Calculated properties

SrMg2Sb2 (space group P-3m1) by r²SCAN+rVV10 => average Bader charge of Sr 1.44 e, average Bader charge of Mg 1.56 e, average Bader charge of Sb -2.27 e
Al2Ba2Ge2Sr (space group Immm, orthorhombic) by r2SCAN meta-GGA => average Bader charge of Ba 1.13 e, average Bader charge of Sr 1.35 e, average Bader charge of Ge -2.15 e
CeMn4Al8 (space group I4/mmm) by r2SCAN meta-GGA => average Bader charge of Ce 1.25 e, average Bader charge of Mn -0.98 e, average Bader charge of Al 0.33 e
CsNO3 (space group P31) by r2SCAN meta-GGA => average Bader charge of Cs 0.92 e, average Bader charge of N 0.88 e, average Bader charge of O -0.60 e
F6MgSn2 (space group P2_1/c, monoclinic) by r2SCAN meta-GGA => average Bader charge of Mg 1.79 e, average Bader charge of Sn 1.58 e, average Bader charge of F -0.83 e
Sc4V2O9 (space group P-3c1) by r²SCAN+U => average Bader charge of Sc 2.09 e, average Bader charge of V 1.95 e, average Bader charge of O -1.36 e
MoCo3Al2 (space group P4/mmm) by r2SCAN meta-GGA => average Bader charge of Mo 0.45 e, average Bader charge of Co -1.46 e, average Bader charge of Al 1.97 e
AuNb2Pd (space group P4/mmm, tetragonal) by r2SCAN meta-GGA => average Bader charge of Nb 0.93 e, average Bader charge of Pd -0.74 e, average Bader charge of Au -1.12 e
Rh2IrZn5 (space group I4/mmm) by r2SCAN meta-GGA => average Bader charge of Rh -0.55 e, average Bader charge of Ir -0.89 e, average Bader charge of Zn 0.40 e
Be2F6RbTl (space group Imma, orthorhombic) by r2SCAN meta-GGA => average Bader charge of Rb 0.92 e, average Bader charge of Tl 0.90 e, average Bader charge of Be 1.78 e, average Bader charge of F -0.90 e
InO6ScTe (space group P-31c, trigonal) by r2SCAN meta-GGA => average Bader charge of Sc 2.12 e, average Bader charge of In 2.07 e, average Bader charge of Te 3.44 e, average Bader charge of O -1.27 e
Nb2Si2Ti (space group P4/mbm, tetragonal) by r2SCAN meta-GGA => average Bader charge of Ti 1.20 e, average Bader charge of Nb 0.68 e, average Bader charge of Si -1.28 e